According to HSE, P42/nmc-phase Hf₀.₅Zr₀.₅O₂ with 6.25% W cation substitution compensated by vacancies on 3.12% of the cation sites (0 GPa, Zr₁₅Hf₁₄W₂O₆₄ quasirandom supercell, single configuration) (remark: not checked against measurements; the tetragonal cell is distorted, and is tetragonal only on average) has a mean optical dielectric constant of 4.56. According to GGA-PBEsol, L21 Pd₂ScAl (remark: the lattice has imaginary phonons at 295 K in one or more functionals) has a cell parameter a of 6.3041 angstrom. At the DD-r2SCAN level, an arsenic-on-oxygen substitution in monoclinic hafnia [#14] (3-fold Hf-coordinated O site, mean distance 2.08 Å, total magnetic moment 1 μB for q = 0 and 0 μB for q = -1) (remark: one charge is never the lowest (negative U)) shows a mass-weighted structural difference ΔQ = (Σ m_i ΔR_i²)^½ between charge states 0 and -1 of 2.39 amu^½ Å and a peak atomic displacement for the 0/-1 charge-state pair of 0.14 angstrom. According to RPBE, the interstitially O-doped (101)[010] STGB in theta-phase CuAl₂ (GB solute coverage = 1.08 atoms nm⁻²) (remark: not checked against measurements; a lower structure of the clean boundary exists) has a segregation energy at the most favorable site relative to the corresponding bulk CuAl₂ site, negative if segregating of -0.51 eV. At the harmonic transition-state theory on optB88-vdW//rev-vdW-DF2 level, the elementary step C₂H₂* + * → CHC* + H* on Ni(111) (remark: the same calculation in rev-vdW-DF2 missed its lab check on barriers) shows a log10 of the rate constant of the forward reaction in s⁻¹ at 200 °C of 2.4, a log10 of the rate constant of the forward reaction in s⁻¹ at 300 °C of 4.4, a log10 of the rate constant of the forward reaction in s⁻¹ at 400 °C of 5.8, a log10 of the backward rate constant in site⁻¹ s⁻¹ at 300 °C and unit coverages of 6.5 and a log10 of the reactive uptake coefficient per gas-surface collision at T = 300 °C of 0.0. At the HISS level, N on O's site in amorphous In-Ga-Zn oxide (In:Ga:Zn = 2:1:3) (at an O site originally bonded to In at 2.19 Å, In at 2.22 Å, In at 2.23 Å, In at 2.25 Å, Fermi level at the conduction band minimum, against ½N2 and ½O2) (remark: a learned potential made the glass; not checked against measurements, and a related check on crystals missed; one site in one model) shows a charged-state formation energy (q = +1) of 6.20 eV and a charged-state formation energy (q = -1) of 3.88 eV. At the r2SCAN+rVV10 level, an F atom (in BF2; bonded to B; one of 2 alike) of reacted BF3 (split into BF2 (on O) and F (on Si)) on a-SiO₂ functionalized with OH at 4.1 groups/nm² (surface concentration Γ = 0.69 nm⁻²) (remark: one small patch, and a learned potential made the glass; the surface is metastable, as it has a lower form; other products may be lower) shows a F–B bond length of 1.32 angstrom and a height above the topmost non-hydrogen atom of the adsorbate-free surface of -0.1 angstrom. According to r²SCAN, S on Se's site at the coherent twin boundary on (111) in ZnSe [F-43m] (a rotation twin, charge 0) (remark: not checked against measurements) has an E_seg at the site nearest the fault plane, negative for binding of 0.002 eV, a segregation energy at the lowest-energy site near the fault (negative = bound) of 0.000 eV and a Δγ per 1% of sites (dilute random solution estimate) of 0.0 mJ/m². According to r2SCAN-D4//rev-vdW-DF2, solid Ga(BH4)(Me)2 (molecular solid, space group P212121, 4 formula units in the primitive cell) (remark: the same calculation in rev-vdW-DF2 missed its lab check on differences between like compounds; melting and decomposition are ignored; this method overstates metal-organics' vapor pressures, on average over tenfold) has a log10(p_vap/Pa) at -75 °C of -0.3, a log10(p_vap/Pa) at -25 °C of 2.8, a log10(p_vap/Pa) at 25 °C of 4.8 and a temperature giving 1 Torr saturation vapor pressure over the solid of 236 K. At the HSE06-D3(BJ)//r2SCAN+rVV10 level, a neutral Ga atom on Al's site in AlN(0001)-2x2 (clean, with Al adatoms) (computational cell spanning 1.00 nm^2) (remark: its k-points omit Γ, so the gap may be too wide) shows a calculated gap of the thin slab with its surface states (with Ga in an adatom's place) of 1.87 eV, a highest occupied level of the slab (with Ga in an adatom's place, relative to vacuum) of -4.74 eV, a lowest unoccupied level of the slab (with Ga in an adatom's place, relative to vacuum) of -2.87 eV, a calculated gap of the thin slab with its surface states (with Ga in the top atomic layer (a site that bears an adatom)) of 1.84 eV, a highest occupied level of the slab (with Ga in the top atomic layer (a site that bears an adatom), relative to vacuum) of -4.62 eV and a lowest unoccupied level of the slab (with Ga in the top atomic layer (a site that bears an adatom), relative to vacuum) of -2.78 eV. According to PBE0-D3(BJ), gaseous Rh(C5Me5)(CO)2 has a dipole moment of 4.07 D, an E_HOMO of -5.36 eV, a calculated HOMO-LUMO separation of 4.57 eV, a ZPVE of 629.0 kJ mol⁻¹, an absolute entropy at 298 K (standard state) of 560 J/(mol K) and a harmonic wavenumber of the strongest infrared band of 2123 1/cm. According to transition-state theory on HSE06-D3(BJ)//r2SCAN+rVV10, the reaction N-H* + SiMe2Cl2 → N-SiMe2Cl* + HCl (SiMe2Cl2 = dichlorodimethylsilane) on amorphous Si₃N₄ surface with 4.3 NH₂ nm⁻² and 4.3 NH nm⁻² (1.16 nm² supercell, gas pressure 10 Pa) (remark: not checked against measurements; its edge-sharing tetrahedra may be unusually reactive; one patch of a glass that a learned potential made; other bonds change too; the adsorbed by-product has given its proton to another atom; the slab has a lower form) has an Arrhenius activation energy for product desorption into the gas phase at 250 °C of 0.97 eV and a log10[k_des(product) (s⁻¹)] at 250 °C of 6.6.